Calculated properties

According to r²SCAN with spin–orbit coupling, Ag2PtBr6 (space group R-3) has a valence-band spin-splitting energy of 0.00 meV, a valence-band linear Rashba/Dresselhaus spin-splitting coefficient of 0.00 eV Å, a magnitude of the conduction-band spin splitting of 0.00 meV and a SOC-induced spin-splitting parameter α (conduction band) of 0.00 eV Å.

At the r²SCAN with spin–orbit coupling level, triclinic Ta$_{10}$Sr$_{17}$S$_{42}$ (space group #1) shows a valence-band spin-splitting energy of 0.00 meV, a magnitude of the conduction-band spin splitting of 5 meV and a SOC-induced spin-splitting parameter α (conduction band) of 0.06 eV Å.

At the r²SCAN with spin–orbit coupling level, orthorhombic ReLi$_3$H$_6$ (space group #36) shows a valence-band spin-splitting energy of 13 meV, a valence-band linear Rashba/Dresselhaus spin-splitting coefficient of 0.13 eV Å, a magnitude of the conduction-band spin splitting of 47 meV and a SOC-induced spin-splitting parameter α (conduction band) of 0.41 eV Å.

At the r²SCAN with spin–orbit coupling level, tetragonal VNa$_2$RbO$_4$ (space group #121) shows a valence-band spin-splitting energy of 0.00 meV and a magnitude of the conduction-band spin splitting of 0.00 meV.